When the aqueous cleavage of the Si-As bond of SiH2(OH)-AsH2 (a cluster model of arsenic-doped silicon) by OH⁻ (3 further explicit waters, etchant at 1 mol/L, associative path) is calculated with r2SCAN-D4/SMD//B3LYP-D4 (remark: this method missed its lab check; in ωB97M-V/SMD it lies below a neighboring minimum, so is no barrier from that side), the ΔG‡(TS2) with respect to the separated reactants for Si–As bond scission at 25 °C is 3.2 kJ mol⁻¹. We ran r2SCAN-D4/SMD//B3LYP-D4 on the aqueous cleavage of the Si-O bond of Si(OH)2-O in the ring Si(OH)2O(SiH2O)2 (a cluster model of strained SiO2) by water (3 further explicit waters, in pure water, associative path) (remark: this method missed its lab check; in ωB97M-V/SMD it lies below a neighboring minimum, so is no barrier from that side) and found that its ΔG(TS2, 2 H transfers) vs. separated reactants at 25 °C is 63.3 kJ mol⁻¹ and its Gibbs free energy change from the isolated reactants to the third transition state (coupled Si-O cleavage and H transfer) at 25 °C is 67.8 kJ mol⁻¹. When the aqueous cleavage of the Ge-H bond of GeH3-H by OH⁻ (3 further explicit waters, etchant at 1 mol/L, associative path) is calculated with PBE0-D3(BJ)/SMD//B3LYP-D4 (remark: this method missed its lab check; no saddle was found, so a constrained structure stands in for it), the ΔG‡(TS2) with respect to the separated reactants for Ge–H bond scission at 25 °C is 119.1 kJ mol⁻¹. When Si-N bond breaking in silicon nitride (modeled by the cluster Si(NH2)3-NHSiH3) by an aqueous etchant of HF plus H3PO4 (reactants plus 3 explicit H2O, preformed etchant complex conc. 1 M, associative mechanism) is calculated with PBE0-D3(BJ)/SMD//B3LYP-D4 (remark: this method missed its lab check; in ωB97M-V/SMD it lies below a neighboring minimum, so is no barrier from that side), the G(TS2) − G(separated reactants) for H transfer at 25 °C is -84.1 kJ mol⁻¹ and the G(TS4) − G(separated reactants) for H transfer at 25 °C is -101.0 kJ mol⁻¹. We ran PBE0-D3(BJ)/SMD//B3LYP-D4 on hydrolytic Si–N scission mediated by aqueous H3PO4 in a Si(OH)3-NHSiH3 cluster representing silicon nitride (3 additional explicit water molecules, 1 M etchant, associative mechanism) (remark: this method missed its lab check; in ωB97M-V/SMD it lies below a neighboring minimum, so is no barrier from that side) and found that its G(TS2) − G(separated reactants) for H transfer at 25 °C is 19.2 kJ mol⁻¹. When the aqueous cleavage of the Ge-F bond of Ge(OH)3-F by H2O2 (keeping its O-O bond) (3 additional explicit water molecules, 1 M etchant, associative mechanism) is calculated with ωB97M-V/SMD//B3LYP-D4 (remark: this method missed its lab check; in ωB97M-V/SMD it lies below a neighboring minimum, so is no barrier from that side), the G(TS2) − G(separated reactants) for H transfer at 25 °C is 26.3 kJ mol⁻¹. We ran ωB97M-V/C-PCM//B3LYP-D4 on the aqueous cleavage of the Si-N bond of Si(NH2)3-NHSi(NH2)3 (a cluster model of silicon nitride) by HF2⁻ (3 further explicit waters, etchant at 1 mol/L, associative path) (remark: this method missed its lab check; in ωB97M-V/SMD it lies below a neighboring minimum, so is no barrier from that side) and found that its G(TS2) − G(separated reactants) for H transfer at 25 °C is 41.4 kJ mol⁻¹. We ran ωB97M-V/C-PCM//B3LYP-D4 on aqueous-phase rupture of the Ge–Si linkage in Ge(SiH3)(OH)2-SiH3, a cluster mimicking SiGe, by a pair of HF molecules (with 3 extra waters treated explicitly, 1 mol L⁻¹ preassembled etchant, direct pathway involving no adduct) (remark: this method missed its lab check; in ωB97M-V/SMD it lies below a neighboring minimum, so is no barrier from that side) and found that its ΔG(TS2, 2 H transfers) vs. separated reactants at 25 °C is 153.4 kJ mol⁻¹. When aqueous Si-N acid hydrolysis of Si(OH)3-NHSiH3 (SiN cluster model) with H3O⁺ (3 additional explicit water molecules, 1 M etchant, associative mechanism) is calculated with PBE0-D3(BJ)/SMD//B3LYP-D4 (remark: this method missed its lab check; in ωB97M-V/SMD it lies below a neighboring minimum, so is no barrier from that side), the G(TS2) − G(separated reactants) for H transfer at 25 °C is 26.3 kJ mol⁻¹. We ran LC-ωPBE-D3(BJ)/SMD//B3LYP-D4 on the aqueous cleavage of the Si-N bond of SiF3-N(SiH3)2 (a cluster model of silicon nitride) by water (helped by ethylenediamine) (3 further explicit waters, etchant at 1 mol/L, associative path) (remark: this method missed its lab check; in ωB97M-V/SMD it lies below a neighboring minimum, so is no barrier from that side) and found that its ΔG(TS2, 2 H transfers) vs. separated reactants at 25 °C is -5.1 kJ mol⁻¹. We ran LC-ωPBE-D3(BJ)/SMD//B3LYP-D4 on aqueous Si-N acid hydrolysis of Si(NH2)3-NHSi(NH2)3 (SiN cluster model) with H3O⁺ (3 additional explicit water molecules, 1 M etchant, associative mechanism) (remark: this method missed its lab check; in ωB97M-V/SMD it lies below a neighboring minimum, so is no barrier from that side) and found that its G(TS2) − G(separated reactants) for H transfer at 25 °C is -41.9 kJ mol⁻¹, its G_rel of the 4th TS (2 hydrogen transfers, 25 °C, zero at separated reactants) is -42.2 kJ mol⁻¹ and its Gibbs energy change from the isolated reactants to the fifth transition state (H transfer) at 25 °C is -38.1 kJ mol⁻¹. When the aqueous cleavage of the Si-O bond of Si(OH)2(O⁻)-OSiH3 (a cluster model of SiO2 in an alkali) by acid hydrolysis with H3O⁺ (3 further explicit waters, etchant at 1 mol/L, associative path) is calculated with ωB97M-V/SMD//B3LYP-D4 (remark: this method missed its lab check; in ωB97M-V/SMD it lies below a neighboring minimum, so is no barrier from that side), the ΔG(TS2, 2 H transfers) vs. separated reactants at 25 °C is 5.1 kJ mol⁻¹ and the Gibbs free energy change from the isolated reactants to the third transition state (coupled Si-O cleavage and H transfer) at 25 °C is 2.8 kJ mol⁻¹. When Si–Si backbond rupture by OH⁻ in an aqueous medium at a Si(111) site modeled as a SiF-Si corner of a Si10 cage with H termination (3 additional explicit water molecules, 1 M etchant, associative mechanism) is calculated with ωB97M-V/C-PCM//B3LYP-D4 (remark: this method missed its lab check; no saddle was found, so a constrained structure stands in for it), the ΔG(TS2, Si–Si cleavage) vs. separated reactants at 25 °C is -6.5 kJ mol⁻¹. When the reaction of SiF3-NHSiH3 (SiN cluster model) with liquid water to break the Si-N bond (associative reaction in pure water with 3 more waters included explicitly) is calculated with LC-ωPBE-D3(BJ)/SMD//B3LYP-D4 (remark: this method missed its lab check; in ωB97M-V/SMD it lies below a neighboring minimum, so is no barrier from that side), the G(TS2) − G(separated reactants) for H transfer at 25 °C is 2.8 kJ mol⁻¹. We ran ωB97M-V/C-PCM//B3LYP-D4 on the aqueous cleavage of the Ge-H bond of Ge(SiH3)(OH)2-H (a cluster model of SiGe) by F⁻ (3 further explicit waters, etchant at 1 mol/L, associative path) (remark: this method missed its lab check; no saddle was found, so a constrained structure stands in for it; in ωB97M-V/SMD it lies below a neighboring minimum, so is no barrier from that side) and found that its ΔG‡(TS2) with respect to the separated reactants for Ge–H bond scission at 25 °C is 119.5 kJ mol⁻¹. When the aqueous cleavage of the Si-Ge bond of SiH3-GeH3 (a cluster model of SiGe) by OH⁻ (3 further explicit waters, etchant at 1 mol/L, associative path) is calculated with r2SCAN-D4/SMD//B3LYP-D4 (remark: this method missed its lab check; no saddle was found, so a constrained structure stands in for it; in ωB97M-V/SMD it lies below a neighboring minimum, so is no barrier from that side), the ΔG‡(TS2) with respect to the separated reactants for Si–Ge bond scission at 25 °C is 30.4 kJ mol⁻¹. We ran ωB97M-V/SMD//B3LYP-D4 on the NbO(OH)2-NHNbO(OH)2 + HCl reaction in water (Nb–N cleavage, cluster model of an oxidized Nb nitride surface) (1 M pre-complexed etchant, +3 explicit H2O, new metal-ligand bond forms first) (remark: this method missed its lab check; no saddle was found, so a constrained structure stands in for it; includes the metal's uptake of water; the metal may hold too few waters; forms with a further bridge, which can be much lower, were left out) and found that its ΔG‡(TS2) with respect to the separated reactants for Nb–N bond scission at 25 °C is -59.0 kJ mol⁻¹. We ran ωB97M-V/SMD//B3LYP-D4 on the Si(NH2)2F-NHSiH3 + H2SO4 reaction in water (Si–N bond breaking, silicon nitride cluster model) (reactants plus 3 explicit H2O, preformed etchant complex conc. 1 M, associative mechanism) (remark: this method missed its lab check; in ωB97M-V/SMD it lies below a neighboring minimum, so is no barrier from that side) and found that its G(TS2) − G(separated reactants) for H transfer at 25 °C is -28.5 kJ mol⁻¹, its ΔG(separated reactants → H-transfer TS3) at 25 °C is -47.6 kJ mol⁻¹ and its Gibbs energy change from the isolated reactants to the fifth transition state (H transfer) at 25 °C is -71.9 kJ mol⁻¹. When the Si–N scission of a water-solvated silicon nitride cluster (Si(NH2)2(OH)-NHSiH3) by HF in combination with the H3O⁺ cation (reactants plus 3 explicit H2O, preformed etchant complex conc. 1 M, associative mechanism) is calculated with r2SCAN-D4/SMD//B3LYP-D4 (remark: this method missed its lab check; in ωB97M-V/SMD it lies below a neighboring minimum, so is no barrier from that side), the ΔG(TS2, 2 H transfers) vs. separated reactants at 25 °C is -66.1 kJ mol⁻¹. We ran r2SCAN-D4/SMD//B3LYP-D4 on Si–O cleavage by HF at Si(OH)2-O in the Si(OH)2O(SiH2O)2 ring (strained-SiO2 cluster model, aqueous) (3 additional explicit water molecules, 1 M etchant, associative mechanism) (remark: this method missed its lab check; in ωB97M-V/SMD it lies below a neighboring minimum, so is no barrier from that side) and found that its Gibbs energy of the Si–O cleavage/H-transfer transition state TS2 at 25 °C relative to the reactants at infinite separation is 36.6 kJ mol⁻¹. When Si-O bond scission in Si(OSiH3)2(CH3)-OSiH3 (low-k OSG cluster model) by aqueous HF in the presence of H3PO4 (reactants plus 3 explicit H2O, preformed etchant complex conc. 1 M, associative mechanism) is calculated with PBE0-D3(BJ)/SMD//B3LYP-D4 (remark: this method missed its lab check; in ωB97M-V/SMD it lies below a neighboring minimum, so is no barrier from that side), the ΔG(TS2, 2 H transfers) vs. separated reactants at 25 °C is 63.4 kJ mol⁻¹. When the aqueous cleavage of the Si-O bond of Si(OSiH3)2(OH)-OSiH3 (a cluster model of SiO2) by acid hydrolysis with H3O⁺ (3 further explicit waters, etchant at 1 mol/L, associative path) is calculated with ωB97M-V/C-PCM//B3LYP-D4 (remark: this method missed its lab check; in ωB97M-V/SMD it lies below a neighboring minimum, so is no barrier from that side; probably too high, as the hydronium must stay beside the bond), the G(TS2) − G(separated reactants) for H transfer at 25 °C is 88.5 kJ mol⁻¹. When the aqueous cleavage of the Ge-Si bond of Ge(OSiH3)(SiH3)2-SiH3 (a cluster model of SiGe under its native oxide) by F⁻ (3 additional explicit water molecules, 1 M etchant, associative mechanism) is calculated with r2SCAN-D4/SMD//B3LYP-D4 (remark: this method missed its lab check; in ωB97M-V/SMD it lies below a neighboring minimum, so is no barrier from that side), the Gibbs energy of the second transition state relative to the separated reactants (Ge-O forms and Ge-Si breaks, 25 °C) is 134.9 kJ/mol. When the aqueous cleavage of the Si-N bond of SiCl(OH)2-NHSiH3 (a cluster model of nitride with leftover Cl) by water (associative reaction in pure water with 3 more waters included explicitly) is calculated with ωB97M-V/SMD//B3LYP-D4 (remark: this method missed its lab check; in ωB97M-V/SMD it lies below a neighboring minimum, so is no barrier from that side), the G(TS2) − G(separated reactants) for H transfer at 25 °C is 48.8 kJ mol⁻¹ and the ΔG(separated reactants → H-transfer TS3) at 25 °C is 54.9 kJ mol⁻¹.